Calculated properties

r2SCAN gives CePtAl4 [Cmcm] a formation enthalpy of -0.78 eV atom⁻¹.
r2SCAN gives Ni2BeSi [P63/mmc] a formation enthalpy of -0.40 eV atom⁻¹.
r2SCAN predicts that Cs2O7PbTa2 [No. 166] has a formation enthalpy of -2.44 eV atom⁻¹.
r2SCAN+U gives F5FeOSb [No. 74] a formation enthalpy of -2.35 eV atom⁻¹.
r2SCAN gives AsIr3S4 [No. 5] (NSP calculation) a formation enthalpy of -0.51 eV atom⁻¹.
PBE gives ZrTa3Nb2N3 [Cm] a formation enthalpy of -0.99 eV atom⁻¹.
HSEsol gives Cs2Se2TeTi [No. 63] a formation enthalpy of -1.35 eV atom⁻¹.
r2SCAN gives LiO4PrTi [No. 129] a formation enthalpy of -3.29 eV atom⁻¹.
r2SCANh predicts that Ba2F2Se2Zn [No. 115] has a formation enthalpy of -2.75 eV atom⁻¹.
PBE predicts that B2CHo [No. 55] has a formation enthalpy of -0.54 eV atom⁻¹.
r2SCAN+U predicts that CoLa2O6Ti [No. 14] has a formation enthalpy of -3.25 eV atom⁻¹.
r2SCAN predicts that Na3LiGe2O6 [C2/m] has a formation enthalpy of -1.97 eV atom⁻¹.
r2SCAN+U+rVV10 predicts that Mn4AsBr5 [C2] has a formation enthalpy of -0.89 eV atom⁻¹.
r2SCAN gives Mg2NiSi [No. 194] a formation enthalpy of -0.28 eV atom⁻¹.
r2SCAN+D4 gives C4H10TeS2Br4 [No. 1] a formation enthalpy of -0.23 eV atom⁻¹.
r2SCAN+rVV10 predicts that Cl3Cu2 [No. 44] has a formation enthalpy of -0.72 eV atom⁻¹.
r2SCAN predicts that CeF6Sr [No. 225] has a formation enthalpy of -4.03 eV atom⁻¹.
r2SCAN predicts that NaHS [P213] has a formation enthalpy of -0.74 eV atom⁻¹. Experimentally, NaHS (R-3m) has a formation enthalpy of -56.5 kcal/mol (298 K).
r2SCAN predicts that Al2CoTi [No. 63] has a formation enthalpy of -0.42 eV atom⁻¹.
r2SCAN+U predicts that NiMnTeO6 [P312] has a formation enthalpy of -1.32 eV atom⁻¹.
r2SCAN gives MnPRh2 [No. 225] a formation enthalpy of -0.41 eV atom⁻¹.
HSE06 gives Au3RbSe2 [No. 164] a formation enthalpy of -0.52 eV atom⁻¹.
r2SCAN predicts that AlAuCa [No. 62] has a formation enthalpy of -0.75 eV atom⁻¹.
r2SCAN+rVV10 predicts that Br5Fr3Sn [No. 15] has a formation enthalpy of -1.62 eV atom⁻¹.